crystal; case; theory; remark; result
O-covered Mo(110) (0.50 ML, threefold sites, 2×1); C atom (bonded to 2 H and C, and to 2 Mo of the surface) of intact adsorbed C2H4, adsorbed at an areal density of 0.89/nm²; r2SCAN ΔSCF on r2SCAN+rVV10 geometries; a bond of the surface opens; C 1s BE (vs. EF, one-point calibration to experiment) 283.72 eV
dried amorphous SiO2, with strained, exposed Si and 1.4 free OH per nm²; "C atom (in C2H4O; bonded to H, O and C, and to O of the surface) of reacted MeCHO (inserted into a surface Si-O bond), coverage 0.69 per nm²"; PBEsol ΔSCF on r2SCAN+rVV10 geometries; "its lab check passed, but had no case like this; one small patch, and a learned potential made the glass; the surface is metastable, as it has a lower form; other products may be lower"; binding energy Eb of the carbon 1s level with respect to the vacuum level of the surface without adsorbates (calibrated to one measured line) 293.85 eV
bare NiAl(110); "C atom (in C2H6Ga; bonded to 3 H and Ga; one of 2 alike) of reacted GaMe3 (split into C2H6Ga (on Ni) and CH3 (on Al and Ni)), coverage 1.08 per nm²"; PBEsol ΔSCF on r2SCAN+rVV10 geometries; "its lab check passed, but had no case like this; other products may be lower"; C 1s BE (vs. EF, one-point calibration to experiment) 283.39 eV
(0001) face of ruthenium with 25% of its hcp hollows filled by oxygen in a 2×2 superstructure; "C atom (bonded to 3 H and Si; C-Si 1.87 Å) of intact adsorbed SiMe3(NMe2), adsorbed at an areal density of 0.99/nm²"; PBEsol ΔSCF on r2SCAN+rVV10 geometries; its lab check passed, but had no case like this; C 1s BE (vs. EF, one-point calibration to experiment) 283.77 eV
α-Al2O3 (0001) (hydroxylated, bridging OH: 15.3 nm⁻²); "C atom (in CH3O3S; bonded to 3 H and S) of the adsorbed product of the step OH* + MeSO3H → O3SMe* + H2O, adsorbed at an areal density of 0.73/nm²"; HSE06 ΔSCF on r2SCAN+rVV10 geometries; "its lab check passed, but had no case like this; the product may have lower forms"; binding energy Eb of the carbon 1s level with respect to the vacuum level of the surface without adsorbates (calibrated to one measured line) 289.85 eV
bare, unpassivated (-111) surface of the monoclinic polymorph of HfO2; "C atom (in C4F5; bonded to 2 F and C, and to O of the surface) of reacted hexafluorobutadiene (split into C4F5 (on Hf and O) and F (on Hf)), adsorbed at an areal density of 0.76/nm²"; PBEsol ΔSCF on r2SCAN+rVV10 geometries; "its lab check passed, but had no case like this; other products may be lower"; binding energy Eb of the carbon 1s level with respect to the vacuum level of the surface without adsorbates (calibrated to one measured line) 296.35 eV
bare (100) face of TiN; "C atom (bonded to H and 2 C, and to Ti of the surface; C-C 1.48 Å, C-surface Ti 2.26 Å) of intact adsorbed pyridine, adsorbed at an areal density of 0.86/nm²"; PBEsol ΔSCF on r2SCAN+rVV10 geometries; its lab check passed, but had no case like this; C 1s BE (vs. EF, one-point calibration to experiment) 283.92 eV
Si(100)-p(2×2) (clean, buckled dimers); "C atom (bonded to 3 H and C; one of 2 alike) of intact adsorbed AlMe2(OiPr), adsorbed at an areal density of 0.85/nm²"; PBEsol ΔSCF on r2SCAN+rVV10 geometries; "its lab check passed, but had no case like this; at best metastable, as a reacted form is lower"; binding energy Eb of the carbon 1s level with respect to the vacuum level of the surface without adsorbates (calibrated to one measured line) 289.70 eV
bare TiSi2 (001) substrate (C54 phase); C atom (bonded to 3 H and C) of intact adsorbed BuSH, adsorbed at an areal density of 0.64/nm²; RPBE ΔSCF on r2SCAN+rVV10 geometries; "its lab check passed, but had no case like this; the thin slab distorts; the surface is metastable, as it has a lower form"; C 1s BE (vs. EF, one-point calibration to experiment) 285.41 eV
clean Cu(111) surface; "C atom (in C6H15InN; bonded to 3 H and N; one of 2 alike) of reacted (3-dimethylaminopropyl)dimethylindium (split into C6H15InN (on Cu) and CH3 (on Cu)), adsorbed at an areal density of 1.14/nm²"; r2SCAN ΔSCF on r2SCAN+rVV10 geometries; "its lab check passed, but had no case like this; other products may be lower"; C 1s BE (vs. EF, one-point calibration to experiment) 285.69 eV
amorphous Si3N4 with 4.3 NH2 and 4.3 NH per nm²; "C atom (bonded to 2 H, C and Al; one of 3 alike) of intact adsorbed AlEt3, coverage 0.86 per nm²"; PBEsol ΔSCF on r2SCAN+rVV10 geometries; "its lab check passed, but had no case like this; one small patch, and a learned potential made the glass; the surface is metastable, as it has a lower form"; binding energy Eb of the carbon 1s level with respect to the vacuum level of the surface without adsorbates (calibrated to one measured line) 287.00 eV
bare (10-10) face of AlN; "C atom (in C2H6N; bonded to 3 H and N; C-N 1.47 Å) of the adsorbed product of the step Hf(NMe2)4 → Hf(NMe2)3* + NMe2*, adsorbed at an areal density of 1.08/nm²"; r2SCAN ΔSCF on r2SCAN+rVV10 geometries; "its lab check passed, but had no case like this; the product may have lower forms"; binding energy Eb of the carbon 1s level with respect to the vacuum level of the surface without adsorbates (calibrated to one measured line) 289.97 eV